Simulation summary

crystal & system & theory & remark & result \\
\hline
gaseous MnCp(CO)2(PMe3) & - & PBE0-D3(BJ) & - & shortest center-to-ligand Mn-C distance 1.755 angstrom; longest center-to-ligand Mn-C distance 2.134 angstrom; R(Mn-P), central atom-ligand 2.187 angstrom; intrinsic atomic orbital (IAO) charge of the central Mn atom 0.46 e; QTAIM charge on the central Mn 0.82 e \\
gaseous MnMe(CO)3 & name: tricarbonyl(methyl)manganese & ωB97X-D3(BJ) & a ground state's spin is unsure & minimum center–ligand bond length r(Mn–C) 1.790 angstrom; maximum centre-to-ligand Mn–C distance 1.963 angstrom; C-Mn-C bond angle (min.) 90 °; widest C–Mn–C angle 160 ° \\
gaseous MnCp2 & name: bis(cyclopentadienyl)manganese & ωB97X-D3(BJ) & a ground state's spin is unsure & minimum center–ligand bond length r(Mn–C) 2.088 angstrom; maximum centre-to-ligand Mn–C distance 2.163 angstrom; Cp(centroid)–Mn–Cp(centroid) angle 180 ° \\
gaseous Mn(CO)5 & name: pentacarbonylmanganese & ωB97X-D3(BJ) & - & minimum center–ligand bond length r(Mn–C) 1.821 angstrom; maximum centre-to-ligand Mn–C distance 1.861 angstrom; C-Mn-C bond angle (min.) 89 °; widest C–Mn–C angle 167 ° \\
gaseous Mn(EtCp)2⁻ & singlet, anion of: bis(ethylcyclopentadienyl)manganese & ωB97X-D3(BJ) & - & minimum center–ligand bond length r(Mn–C) 2.063 angstrom; maximum centre-to-ligand Mn–C distance 2.071 angstrom; EtCp-Mn-EtCp angle 179 degrees \\
gaseous Mn(allyl)2 & - & PBE0-D3(BJ) & a ground state's spin is unsure & shortest center-to-ligand Mn-C distance 1.994 angstrom; longest center-to-ligand Mn-C distance 2.152 angstrom; intrinsic atomic orbital (IAO) charge of the central Mn atom 1.07 e; QTAIM charge on the central Mn 1.05 e \\
gaseous Mn(EtCp)2 & - & PBE0-D3(BJ) & a ground state's spin is unsure & shortest center-to-ligand Mn-C distance 2.065 angstrom; longest center-to-ligand Mn-C distance 2.164 angstrom; intrinsic atomic orbital (IAO) charge of the central Mn atom 0.84 e; QTAIM charge on the central Mn 0.93 e \\
gaseous MnCp(vtms)(CO)2 & vtms: vinyltrimethylsilane & PBE0-D3(BJ) & - & shortest center-to-ligand Mn-C distance 1.763 angstrom; longest center-to-ligand Mn-C distance 2.158 angstrom; intrinsic atomic orbital (IAO) charge of the central Mn atom 0.65 e; QTAIM charge on the central Mn 0.95 e \\
gaseous MnCp(CO)2(thf) & thf: tetrahydrofuran & PBE0-D3(BJ) & - & shortest center-to-ligand Mn-C distance 1.763 angstrom; longest center-to-ligand Mn-C distance 2.163 angstrom; R(Mn-O), central atom-ligand 2.079 angstrom; intrinsic atomic orbital (IAO) charge of the central Mn atom 0.63 e; QTAIM charge on the central Mn 0.99 e \\
gaseous Mn(MeCp)⁺ & sextet, cation of: (methylcyclopentadienyl)manganese & ωB97X-D3(BJ) & - & minimum center–ligand bond length r(Mn–C) 2.248 angstrom; maximum centre-to-ligand Mn–C distance 2.273 angstrom \\
gaseous MnCp(CO)2(CNMe) & CNMe: methyl isocyanide & PBE0-D3(BJ) & - & shortest center-to-ligand Mn-C distance 1.767 angstrom; longest center-to-ligand Mn-C distance 2.139 angstrom; intrinsic atomic orbital (IAO) charge of the central Mn atom 0.57 e; QTAIM charge on the central Mn 0.95 e \\